Calculated properties

compound & symmetry & method & result \\
\hline
cubic La$_{20}$Fe$_{8}$C$_{12}$Te$_{7}$ & Fm$\bar{3}$m & DFT (r2SCAN) & d$_{NN}$(Fe–C) 1.97 Å; d$_{NN}$(La–C) 2.52 Å; d$_{NN}$(La–Te) 3.41 Å \\
tetragonal calcium nickel nitride (CaNiN) & P4/mmm & DFT (r2SCAN) & d$_{NN}$(Ni–N) 1.76 Å; d$_{NN}$(Ca–N) 2.52 Å \\
FeAl2Si2 & C2/m & DFT (r2SCAN) & d$_{NN}$(Fe–Si) 2.25 Å; d$_{NN}$(Fe–Al) 2.41 Å \\
orthorhombic thallium plutonium oxide (TlPu$_{3}$O$_{9}$) & Cmmm & DFT (r2SCAN) & d$_{NN}$(Pu–O) 1.95 Å; d$_{NN}$(Tl–O) 3.45 Å \\